DFT results

RuNiZnGa (F-43m, no. 216); vdW-DF2; density of states within about 0.2 eV of the Fermi level 0.458 states/eV per atom; mean Fermi velocity 4.754 10⁵ m/s; Drude plasma energy (mean over directions) 4.779 eV; resistivity times mean free path, ρλ (mean over directions) 12.32 10⁻¹⁶ Ω m²
L12 titanium trialuminide; r2SCAN+rVV10; density of states within about 0.2 eV of the Fermi level 0.556 states/eV per atom; mean Fermi velocity 5.297 10⁵ m/s; Drude plasma energy (mean over directions) 6.060 eV; resistivity times mean free path, ρλ (mean over directions) 9.308 10⁻¹⁶ Ω m²
1T-TaS2 (P-3m1); optB88-vdW; density of states within about 0.2 eV of the Fermi level 0.541 states/eV per atom; mean Fermi velocity 4.935 10⁵ m/s
Y2BiTe (R-3m); r2SCAN meta-GGA; density of states within about 0.2 eV of the Fermi level 0.413 states/eV per atom; mean Fermi velocity 6.534 10⁵ m/s
CaMgScWO6 (Cm, no. 8); MS-B86bl; density of states within about 0.2 eV of the Fermi level 0.475 states/eV per atom
HfNbO4 (I-4m2, no. 119), at 8 GPa; SCAN; density of states within about 0.2 eV of the Fermi level 0.783 states/eV per atom
Ag2Si (P4/nmm); LAK; density of states within about 0.2 eV of the Fermi level 0.432 states/eV per atom
PtAu5 (C2/m, no. 12); HSE12; density of states within about 0.2 eV of the Fermi level 0.232 states/eV per atom
SnPbGe2 (Pmc21, no. 26); MGGAC; density of states within about 0.2 eV of the Fermi level 0.019 states/eV per atom
B4N2PAs (P3m1, no. 156), at 12 GPa; r2SCAN meta-GGA; density of states within about 0.2 eV of the Fermi level 0.063 states/eV per atom
ScZr4Cd (Cmmm); AM05 (remark: doubtful: the average over energy may be far from the value at the Fermi level itself, and can even change the other way); density of states within about 0.2 eV of the Fermi level 1.257 states/eV per atom
HfIrRhIn (I-4m2, no. 119); DFT (PBEsol); density of states within about 0.2 eV of the Fermi level 0.248 states/eV per atom; mean Fermi velocity 7.660 10⁵ m/s; shear modulus (Hill average) 94.39 GPa; Young's modulus (Hill average) 246.0 GPa; elastic constant C11 297.6 GPa; elastic constant C12 148.0 GPa
PtMn (Pm-3m, no. 221), at the lattice parameters of NiMn; HSE06 hybrid DFT; density of states within about 0.2 eV of the Fermi level 0.299 states/eV per atom; spin polarisation near the Fermi level -24.23 %; largest spin moment on one atom 4.180 μB [measured: unstrained PtMn (tetragonal, P4/mmm): ordered moment = 4.3 μB (for Mn, 290 K)]
ZrAgZn2 (F-43m); PBEsol+SOC; density of states within about 0.2 eV of the Fermi level 0.370 states/eV per atom; mean Fermi velocity 6.271 10⁵ m/s
InGeTe2 (R-3m, no. 166), +0.5% uniaxial deformation along [1-100]; LDA (VWN); density of states within about 0.2 eV of the Fermi level 0.442 states/eV per atom; mean Fermi velocity 7.170 10⁵ m/s
Ag2Ga2S3Se (R3m, no. 160), at the lattice parameters of In2Ga2S3Se; BEEF-vdW; density of states within about 0.2 eV of the Fermi level 0.465 states/eV per atom
CaAg4Sb2 (R-3m, no. 166); r2SCAN meta-GGA; density of states within about 0.2 eV of the Fermi level 0.139 states/eV per atom
Ba2TiTaO6 (P4/mmm, no. 123), at the lattice parameters of Ba2AlTaO6; vdW-DF-cx; density of states within about 0.2 eV of the Fermi level 0.203 states/eV per atom
P2O2S (P-3m1, no. 164); DFT-LDA; density of states within about 0.2 eV of the Fermi level 0.190 states/eV per atom
Hf2TiSe3Te3 (P3m1, no. 156), at 2 GPa; HSE06+D3(BJ); density of states within about 0.2 eV of the Fermi level 0.201 states/eV per atom
HfNb3N4 (Pmmm, no. 47), at the lattice parameters of HfZr3N4; DFT (PBEsol); density of states within about 0.2 eV of the Fermi level 0.511 states/eV per atom
zinc-blende cobalt mononitride, at 3 GPa; DFT (PBEsol); density of states within about 0.2 eV of the Fermi level 0.700 states/eV per atom; mean Fermi velocity 5.081 10⁵ m/s
Mg2Ti2Zr (I4/mmm, no. 139); HSE06 hybrid DFT; density of states within about 0.2 eV of the Fermi level 0.681 states/eV per atom
Hf4SiP (I422, no. 97); r2SCAN+D3(BJ); density of states within about 0.2 eV of the Fermi level 0.304 states/eV per atom
ZrLiAg (P4/nmm, no. 129); DFT (PBEsol); density of states within about 0.2 eV of the Fermi level 0.442 states/eV per atom; Drude plasma energy (mean over directions) 3.369 eV; Drude plasma energy (in the basal plane) 3.265 eV; Drude plasma energy (along c) 3.568 eV; resistivity times mean free path, ρλ (mean over directions) 21.57 10⁻¹⁶ Ω m²; resistivity times mean free path, ρλ (in the basal plane) 23.61 10⁻¹⁶ Ω m²
Nb2Fe3Co (R-3m, no. 166); DFT (PBEsol); density of states within about 0.2 eV of the Fermi level 1.231 states/eV per atom; spin polarisation near the Fermi level 11.51 %; shear modulus (Hill average) 119.8 GPa; Young's modulus (Hill average) 308.1 GPa; elastic constant C11 424.0 GPa; elastic constant C12 166.3 GPa
Ta2Co (I4/mcm, no. 140); SCAN+rVV10; density of states within about 0.2 eV of the Fermi level 0.827 states/eV per atom
Mo2SiGe (Cmmm, no. 65); WC; density of states within about 0.2 eV of the Fermi level 0.852 states/eV per atom; mean Fermi velocity 5.107 10⁵ m/s
PbGe9 (R3m, no. 160); rVV10; density of states within about 0.2 eV of the Fermi level 0.087 states/eV per atom
Y4Sn2N (I4/mmm, no. 139); HISS; density of states within about 0.2 eV of the Fermi level 0.710 states/eV per atom
Sn2TiTe6 (R-3, no. 148); LDA+SOC; density of states within about 0.2 eV of the Fermi level 0.674 states/eV per atom
CrNiO3 (R-3, no. 148); DFT (PBEsol); density of states within about 0.2 eV of the Fermi level 0.557 states/eV per atom; shear modulus (Hill average) 83.44 GPa; Young's modulus (Hill average) 221.7 GPa; elastic constant C11 339.2 GPa; elastic constant C12 156.6 GPa; elastic constant C13 163.9 GPa